Computed values

Cd2 Se1 Te1 (P3m1) was studied in MACE-MPA-0 (machine-learned potential), where its formation enthalpy equals -0.5 eV per atom. Ce2GeBr2 (P-3m1) was studied in HSE06+D3(BJ) (remark: doubtful: it includes the strain energy of another functional's geometry), where its formation enthalpy equals -1.9 eV per atom.